Computed values

According to r²SCAN, non-crystalline S64Ge19Te17 (remark: a learned potential made the glass) has a static relative permittivity of 8.39.
At the r²SCAN level, amorphous Zr63Mo22N10B5 (remark: a learned potential made the glass) shows a density of 7.075 g/cm³, an average number of nearest neighbors per atom of 11.8, an average bond length d_avg of 3.003 Å and a formation energy E_f of -0.253 eV atom⁻¹.
According to r2SCAN+rVV10, non-crystalline Nb2O5-ZrO2 (molar ratio 47.1:52.9) (remark: a learned potential made the glass) has a density of 4.758 g/cm³, a Young's modulus of elasticity of 91.3 GPa, an avg. CN of cations of 5.94, an average bond length d_avg of 2.030 Å and a formation energy E_f of -3.11 eV atom⁻¹.
At the r²SCAN level, non-crystalline Al2O3-MgO-B2O3-SiO2 (molar ratio 48.8:27.2:11.2:12.8) (remark: a learned potential made the glass) shows a static relative permittivity of 7.32.
At the r2SCAN+rVV10 level, amorphous Hf63Y27Si10 oxide (remark: a learned potential made the glass) shows a density of 7.734 g/cm³, a Young's modulus of elasticity of 133 GPa, an avg. CN of cations of 6.19, an average bond length d_avg of 2.135 Å and a formation energy E_f of -3.71 eV atom⁻¹.
At the r²SCAN level, non-crystalline In2O3-doped SnO2 (21.2 mol% In2O3) (remark: a learned potential made the glass) shows a static relative permittivity of 15.7.
At the r²SCAN level, non-crystalline B2O3-K2O-SiO2-Al2O3 (molar ratio 32:24.6:36.1:7.4) (remark: a learned potential made the glass) shows a static relative permittivity of 5.38.
According to r2SCAN+rVV10, non-crystalline In2O3-ZnO-Ga2O3 (26.3 mol% In2O3 and 24.1 mol% Ga2O3, balance ZnO) (remark: a learned potential made the glass) has a density of 5.928 g/cm³, a Young's modulus of elasticity of 101 GPa, an avg. CN of cations of 4.77, an average bond length d_avg of 2.023 Å and a formation energy E_f of -1.79 eV atom⁻¹.
According to r2SCAN+rVV10, non-crystalline SiO2-Al2O3 (molar ratio 80.2:19.8) (remark: a learned potential made the glass) has a density of 2.305 g/cm³, a Young's modulus of elasticity of 81.2 GPa, an avg. CN of cations of 4.04, an average bond length d_avg of 1.667 Å and a formation energy E_f of -3.00 eV atom⁻¹.
At the r2SCAN with HSE06's shift level, non-crystalline In0.81Ga0.19O1.5 (remark: a learned potential made the glass) shows a n(633 nm) of 2.111.
At the r2SCAN+rVV10 level, non-crystalline SnO2-Ga2O3-ZnO (molar ratio 61:22:17.1) (remark: a learned potential made the glass) shows a density of 6.093 g/cm³, a Young's modulus of elasticity of 123 GPa, an avg. CN of cations of 5.26, an average bond length d_avg of 2.007 Å and a formation energy E_f of -1.81 eV atom⁻¹.
According to r2SCAN with HSE06's shift, non-crystalline Al0.43Hf0.29Zr0.28O1.28N0.34 (remark: a learned potential made the glass) has a calculated optical band gap Eg from the Tauc plot of 4.12 eV and a n(633 nm) of 2.124.
According to r²SCAN, non-crystalline HfO2-Al2O3-ZrO2-Ta2O5 (molar ratio 68.2:9.1:18.2:4.5) (remark: a learned potential made the glass) has a static relative permittivity of 18.8.
According to r²SCAN, non-crystalline Al2O3-SiO2-P2O5 (molar ratio 43.1:46.2:10.8) (remark: a learned potential made the glass) has a static relative permittivity of 5.89.
According to r2SCAN with HSE06's shift, non-crystalline Ta2O5-ZrO2 (molar ratio 52.7:47.3) (remark: a learned potential made the glass) has a calculated optical band gap Eg from the Tauc plot of 4.84 eV and a n(633 nm) of 2.128.
According to r²SCAN, amorphous Hf60La30Si10 oxide (remark: a learned potential made the glass) has a static relative permittivity of 18.5.
At the r²SCAN level, non-crystalline Al2O3-HfO2-SiO2-La2O3 (molar ratio 32.7:42.2:21.8:3.4) (remark: a learned potential made the glass) shows a static relative permittivity of 11.7.
According to r²SCAN, non-crystalline In2O3-Ga2O3-SiO2 (molar ratio 83:5.7:11.3) (remark: a learned potential made the glass) has a static relative permittivity of 15.1.
At the r2SCAN with HSE06's shift level, non-crystalline In2O3-SnO2-ZnO (25 mol% SnO2 and 8.3 mol% ZnO, balance In2O3) (remark: a learned potential made the glass) shows a n(633 nm) of 2.155.
At the r2SCAN+rVV10 level, non-crystalline SiO2-Al2O3-TiO2-P2O5 (molar ratio 44.7:19.9:31.1:4.3) (remark: a learned potential made the glass) shows a density of 2.849 g/cm³, a Young's modulus of elasticity of 86.2 GPa, an avg. CN of cations of 4.38, an average bond length d_avg of 1.745 Å and a formation energy E_f of -3.05 eV atom⁻¹.
At the r2SCAN+rVV10 level, non-crystalline Al2O3-HfO2 (molar ratio 51.5:48.5) (remark: a learned potential made the glass) shows a density of 5.655 g/cm³, a Young's modulus of elasticity of 158 GPa, an avg. CN of cations of 5.18, an average bond length d_avg of 1.925 Å and a formation energy E_f of -3.39 eV atom⁻¹.
At the r2SCAN+D3 level, amorphous Ge37Sb10Si7Se46 (remark: a learned potential made the glass) shows an energy of formation of -0.119 eV atom⁻¹.
According to r2SCAN with HSE06's shift, non-crystalline Si0.63Al0.37O0.73N0.73 (remark: a learned potential made the glass) has a calculated optical band gap Eg from the Tauc plot of 5.21 eV and a n(633 nm) of 1.819.
According to r2SCAN+rVV10, non-crystalline TiO2-La2O3-Nb2O5 (molar ratio 76.5:17.3:6.2) (remark: a learned potential made the glass) has a density of 4.748 g/cm³, a Young's modulus of elasticity of 95.8 GPa, an avg. CN of cations of 6.12, an average bond length d_avg of 2.144 Å and a formation energy E_f of -3.43 eV atom⁻¹.